1. Ti3SiO (space group Cmcm, orthorhombic), N(O) center, sublattice concentration 1/6: PBEsol+DMFT largest persistent d-electron local moment in the paramagnet 0.118 μB, max. d-shell μ_inst 1.615 μB
2. NiInSn (space group F-43m, cubic): DFT-r2SCAN V/N 20 Å^3/atom
3. Sr2IrO3, (100) slab, thickness ≈ 7 Å, indices referred to the ordered cell: DFT-r2SCAN WF 2.5 eV
4. TaCo2Cu (space group P4/mmm, tetragonal), Zr(Ta) center, sublattice concentration 1/8: vdW-DF3-opt1 (remark: doubtful: it includes the strain energy of another functional's geometry) ΔE_sub -0.3 eV
5. Ba2Sr2Zn3F14 (space group P3, trigonal): SevenNet-0+D3(BJ) (machine-learned potential) transverse wave speed cT in a polycrystalline solid 2.341 km/s, Debye temperature from elastic wave velocities 317.4 K
6. Mg3SeTe2 (space group Cc): DFT-PBEsol Debye temperature from elastic wave velocities 198.5 K
7. Pt2CuIn4 (space group R-3m, rhombohedral): PET-OMAD-S (machine-learned potential) (remark: without LO-TO splitting) highest phonon wavenumber at q = 0 (without LO–TO splitting) 218 cm-1
8. Fe4Co3Ni (space group Pmmm, orthorhombic): MACE-MPA-0 (machine-learned potential) V/N 12 Å^3/atom
9. La3GeS2 (010) (space group Immm, orthorhombic), t_film = 8.9 Å: DFT-HSE06 (remark: doubtful: it includes the strain energy of another functional's geometry) surface energy 0.6 J/m2
10. La3Al4Ge2 (010) (space group C2/m, monoclinic), t_film = 6.5 Å: DFT-r2SCAN (remark: doubtful: it includes the strain energy of another functional's geometry) surface energy 1.2 J/m2
11. TiVSnS6 (space group R3), sheet, 1 layer: vdW-DF3-opt1 (remark: doubtful) WF 6.0 eV
12. Ti3FeN (110) (space group Cmcm, orthorhombic), t_film = 11.4 Å: PET-OMat-S (machine-learned potential) surface energy 2.1 J/m2
13. Pd2CoNiSb8 (space group P-1, triclinic): DFT-HSE06 calculated band-gap energy 0.0 eV
14. CsZnAgS2 (space group Cmme, orthorhombic): r2SCAN-L (remark: doubtful) orientationally averaged effective hole mass (harmonic average) 0.844 m₀
15. Pd3CuIn2 (space group P4/mmm, tetragonal): r2SCAN+SOC average DOS within approximately ±0.2 eV of the Fermi level 0.366 states/eV per atom
16. TaNb2MoCo12 (space group I4mm), neutral Mo-on-Nb antisite (site 1 of 2), 32-atom cell: DFT (LDA) average DOS within approximately ±0.4 eV of the Fermi level 1.018 states/eV per atom
17. 4H-PbI2 (space group P63mc), sheet, 4 layers: PET-OMAD-S+D3(BJ) (machine-learned potential) energy of cleavage 0.3 J/m2
18. Ni2Cu2Al3 (11-20) (space group R3m, rhombohedral), t_film = 4.0 Å: DFT-HSE06 calculated band-gap energy 0.0 eV
19. 1T-niobium disulphide (space group P-3m1, trigonal), Zn(Nb) center, x_Zn = 11.1%: r2SCAN+D3(BJ) average DOS within approximately ±0.4 eV of the Fermi level 0.423 states/eV per atom
20. La2CoPdC (space group P4/mmm), Cd substituting for Pd, 1 in 6: PET-OMat-S (machine-learned potential) ΔE_sub 1.0 eV
21. Au5In2Sb2 (space group P-3m1), (10-10) surface, 14.2 Å film: DFT-r2SCAN surface energy 0.5 J/m2
22. Hf2Ti3N4 (space group P-3m1, trigonal), P(N) center (site 2 of 2), sublattice concentration 1/16: DFT-PBEsol ΔE_sub 3.5 eV
23. BaSr3Ir4 (space group Pm): PET-OMat-S (machine-learned potential) V/N 29 Å^3/atom
24. Ta3MoSi2 (110) (space group Fmm2, orthorhombic), t_film = 8.7 Å: DFT (LDA) average DOS within approximately ±0.2 eV of the Fermi level 0.709 states/eV per atom
25. Cd2Zn2S3Te (11-20) (space group R3m, rhombohedral), t_film = 10.1 Å: N12-SX calculated band-gap energy 2.2 eV
26. HfTiNi2 (space group P21/m, monoclinic): r2SCAN+rVV10 calculated band-gap energy 0.0 eV
27. Ti2In2AgAl3 (space group Pmmm, orthorhombic): vdW-DF-C09 (remark: doubtful: it includes the strain energy of another functional's geometry) enthalpy of mixing ΔH_mix from the Pmmm end members Ti2Ag3Al3 and Ti2In3Al3 -78.12 meV atom⁻¹
28. Ag2WSe4 (space group I-42m, tetragonal), two-dimensional crystal, 1 ML: HISS calculated minimum direct band gap 2.280 eV, orientationally averaged effective hole mass (harmonic average) 0.429 m₀
29. CaAu3Sn3 (010) (space group P21/m, monoclinic), t_film = 9.4 Å: DFT-HSE06 calculated band-gap energy 0.0 eV
30. InGa2BP4 (space group Pm, monoclinic): DFT-PBEsol transverse wave speed cT in a polycrystalline solid 3.565 km/s, Debye temperature from elastic wave velocities 443.0 K
31. In4AlN3P2 (11-20) (space group R3m, rhombohedral), t_film = 7.3 Å: r2SCAN+rVV10 ionisation energy 5.3 eV
32. Sn8Si7C (space group P1), neutral Sn vacancy (site 2 of 8), 32-atom cell: DFT-r2SCAN average DOS within approximately ±0.4 eV of the Fermi level 0.230 states/eV per atom